At the rev-vdW-DF2//r2SCAN+rVV10 level, the reaction GeCl3* + H* → GeCl2* + HCl(g) (elimination from an adsorbed fragment; the group's Cl leaves with the other site's H) at two bonded surface atoms (Ge-GeCl3 and Ge-H) on Ge(110) with H termination away from the reaction site (1.36 nm² cell) (remark: not checked against measurements) shows an E_rxn to fully separated products of 1.63 eV, an energy change of reaction up to the adsorbed products of 1.43 eV and an energy required to desorb the gaseous product of 0.20 eV.
At the RPBE//r2SCAN+rVV10 level, the reaction O-H* + O-La(C5H5)2* → (O)2La(C5H5)* + CpH (later ligand exchange; following O-H* + LaCp3 → O-La(C5H5)2* + CpH; the grafted La is bonded to one O and two OH of the surface) on hydroxylated h-La2O3(0001) with 10.0 OH/nm² (1.20 nm² cell) (remark: not checked against measurements) shows an E_rxn to fully separated products of 0.45 eV, an energy of reaction to the separated products, best of the sites examined of 0.28 eV, an energy change of reaction up to the adsorbed products of 0.79 eV and an energy required to desorb the gaseous product of -0.34 eV.